First-principles data

Within PBE, cubic RuCo2Si [Fm-3m, cubic] (remark: doubtful) is found to have a cell volume per atom of 12.1 Å³/atom. Within PBE+D3(BJ), demicheleite-(I) (BiSI) [Pnma] (+1.5% uniaxial strain along [010]) is found to have a total (electronic + ionic) dielectric constant of 39.7. Within PBE, a sheet of GeSe (-0.8% uniaxial strain in its plane, at right angles to a shortest lattice vector) is found to have an E_strain of 0.372 meV per atom and a 2D uniaxial stress σ (positive in tension) of -0.260 N/m. trigonal Mg6S5Te [P3m1, trigonal] was studied in PBEsol, where its C13 equals 36.27 GPa, its C33 equals 85.79 GPa, its C44 equals 12.58 GPa, its Voigt-Reuss-Hill Poisson ratio ν_VRH equals 0.363, its longitudinal wave speed c_L in a polycrystal equals 5.465 km/s and its transverse elastic wave velocity in the polycrystal equals 2.535 km/s.